Simulation summary

Co2NiSi6(100) surface (Immm) (7.6 Å thick film) was studied in r2SCAN, where its work function equals 5.1 eV.

A (110)-cut slab of TiNbRu2 (thickness ~9 Å, Co replacing the outermost Ru atoms) was studied in PBEsol, where its work function equals 4.2 eV.

Within PBE, FePtNi(11-20) surface (P3m1) (6.7 Å thick film) is found to have a work function of 4.6 eV.

NaAlGe(100) surface (P4/nmm) (10.4 Å thick film) was studied in r2SCAN, where its work function equals 3.6 eV.

TiMoN2(11-20) surface (P-6m2) (8.5 Å thick film) was studied in PBE, where its work function equals 3.6 eV.

Within PBEsol, the (100) surface of Au3Bi (Pmmn) (9.1 Å film) is found to have a work function of 4.7 eV.

AlCu(11-20) surface (R-3m) (6.9 Å thick film) was studied in PBEsol, where its work function equals 4.4 eV.

Within rVV10, rocksalt LaTe(110) surface (6.8 Å thick film) is found to have a work function of 3.0 eV.

Within PBEsol, Sb substituting for S in a sheet of HfS2 (x_Sb = 4.17%) (remark: doubtful) is found to have a work function of 5.8 eV.

The (101) surface of Zr2Fe (I4/mcm) (10.4 Å film) was studied in WC, where its work function equals 3.3 eV.

NbSiC2(11-20) surface (R3m) (8.0 Å thick film) was studied in PBE, where its work function equals 4.0 eV.

A two-dimensional crystal of α-TiNI (Pmmn) (2L) was studied in PBE+D3(BJ) (remark: doubtful: the k-mesh, or the interpolation on it, may be too coarse), where its work function equals 5.3 eV.

Within LDA, SrSnP(110) surface (P4/nmm) (9.2 Å thick film) is found to have a work function of 3.7 eV.

Within r2SCAN+rVV10, a (110) film of CoAl (about 10 Å thick, with Hf for the outermost Al) is found to have a work function of 4.3 eV.

Within r2SCAN, Hf2CSi(100) surface (Pmn21) (4.8 Å thick film) is found to have a work function of 3.6 eV.

Within PW91, the (100) surface of orthorhombic PtSi (Pnma) (11.2 Å film) is found to have a work function of 5.0 eV. As measured, PtSi (Pnma) has a work function of 5.4 eV (approximate mid-value of reported values).

Cu2NiSn(001) surface (Cmcm) (6.5 Å thick film) was studied in AM05, where its work function equals 4.4 eV.

The (10-10) surface of PdTe2 (P-3m1) (7.1 Å film) was studied in PBEsol, where its work function equals 4.9 eV.

K2HgAs(10-10) surface (P63/mmc) (4.5 Å thick film) was studied in PBE (remark: doubtful), where its work function equals 1.1 eV.

A (110) film of PbBi (about 12 Å thick ({100} on the underlying cubic axes), with Zn for the outermost Pb) was studied in PBEsol, where its work function equals 4.3 eV.

Within r2SCAN, δ-Al3Ni2(0001) surface (9.8 Å thick film) is found to have a work function of 4.1 eV.

A two-dimensional crystal of Ga2Se2Te (R-3m) (3L) was studied in optB88-vdW, where its work function equals 5.5 eV.

GdFe2Ge2(100) surface (I4/mmm) (4.0 Å thick film) was studied in PBEsol, where its work function equals 4.2 eV.

Within LDA, a two-dimensional crystal of NbMoSe4 (Cm) (2L) is found to have a work function of 5.8 eV.

Within r2SCAN, W6C5(110) surface (C2/m) (8.7 Å thick film) is found to have a work function of 4.3 eV.

I substituting for Te in a sheet of WTe2 (doped with 4.17% iodine, biaxially strained in-plane by +2%) was studied in PBEsol (remark: doubtful), where its work function equals 3.8 eV.

A (0001)-cut slab of TaMo4 (~14 Å thick ({111} of the parent cubic lattice), outermost Mo replaced by W) was studied in PBEsol, where its work function equals 4.2 eV.

A sheet of Ge2Sb4Se3Te5 (Cm) (2 layers) was studied in rev-vdW-DF2 (remark: doubtful), where its work function equals 5.9 eV.

Ta5NbN6(10-10) surface (P-62m) (4.5 Å thick film) was studied in PBE, where its work function equals 4.6 eV.

Within PBEsol, a two-dimensional crystal of TaWS4 is found to have a work function of 5.9 eV.

A (0001) film of Ru (about 8 Å thick) was studied in PBEsol, where its work function equals 5.1 eV.

D019 Fe3Ga(0001) surface (P63/mmc) (6.2 Å thick film) was studied in PBEsol, where its work function equals 5.0 eV.